| Crystal | Symmetry | System | Functional | Energy of formation [eV/atom] | experiment |
|---|---|---|---|---|---|
| cubic ordered Rb0.5K0.5PdF3 | Fm-3m | - | r²SCAN | -2.13 | - |
| tetragonal Nb2WAu2 | I4/mmm | - | r²SCAN | -0.14 | - |
| cubic LiHfPdGa | F-43m | - | HSE06 | -0.69 | - |
| MgBeC | P63/mmc | - | r²SCAN+rVV10 | 0.02 | - |
| Zr2Ni3ZnGa2 | P-4m2 | - | r²SCAN+rVV10 | -0.49 | - |
| YCo2Ni3Si3 | Cmcm | - | r²SCAN | -0.60 | - |
| trigonal MnI2 | P-3m1 | - | r²SCAN+U+rVV10 | -0.85 | formation enthalpy -248 kJ/mol (298 K) |
| RuOF3 | P42/mnm | - | r²SCAN | -1.66 | - |
| tetragonal RbTlS | I-4m2 | - | PBE | -0.65 | - |
| tetragonal EuWON2 | P4/mmm | - | r²SCAN | -1.56 | - |
| Li11N4 | Pm | - | r²SCAN | -0.37 | - |
| tetragonal LaPtGe | I4_1md | - | PBE | -1.09 | - |
| TiTc3 | Fm-3m | - | r²SCAN | -0.26 | - |
| CaSiB3 | I41/amd | - | r²SCAN | -0.45 | - |
| tetragonal Mg5O4Te | P4/nmm | - | r²SCAN+rVV10 | -2.42 | - |
| trigonal SrAl2Ge2 | P-3m1 | - | r²SCAN | -0.49 | - |
| CuMn4AsTe3 | P2221 | - | r²SCAN+rVV10 | -0.41 | - |
| Hg3S2 | P3221 | - | HSE06+D3 | -0.17 | - |
| tetragonal Pb2BiO4Cl | P4mm | - | HSE06+D3 | -1.07 | - |
| orthorhombic WOs8Pd | Amm2 | - | PBE | 0.02 | - |
| B2O3-II | - | - | r²SCAN0 | -2.60 | B2O3 (amorphous, vitreous): formation enthalpy -1252.2 kJ/mol (298 K) |
| tetragonal La2Bi2Th3O12 | I4/mmm | - | r²SCAN+rVV10 | -3.34 | - |
| monoclinic Be3HCl5 | Cc | - | r²SCAN+rVV10 | -1.42 | - |
| monoclinic Li5Au4O8F | C2/m | - | r²SCAN | -1.18 | - |
| tetragonal LiBePO4 | I-4 | - | PBE | -2.47 | - |
| cubic LaCu4Fe3O12 | Im-3 | - | r²SCAN+U | -1.36 | - |
| alpha-GeTe | - | spin-unpolarized | r²SCAN | -0.03 | GeTe (R3m): formation enthalpy -7.8 kcal/mol (298 K) |
| rhombohedral KBiF6 | R-3 | - | HSE06 | -2.25 | - |
| hexagonal LuRu3B2 | P6/mmm | - | r²SCAN | -0.51 | - |
| tetragonal CaZn2Ge2 | I4/mmm | - | r²SCAN | -0.37 | - |
| monoclinic Tl2CuPS4 | C2 | - | r²SCAN | -0.41 | - |
| tetragonal KCuGaF6 | P4/nmm | - | r²SCAN | -2.59 | - |